First-principles data

formula, symmetry, functional, result
CuCl2, #123, GFN1-xTB (tight binding), density of states within about 0.2 eV of the Fermi level 0.482 states/eV per atom; mean Fermi velocity 3.669 10⁵ m/s; elastic constant C11 160.2 GPa; elastic constant C12 55.50 GPa; elastic constant C13 2.96 GPa; elastic constant C33 23.10 GPa
Ge3Hf3N8, #9, r²SCAN, hole mass (harmonic mean over directions) 1.700 m_e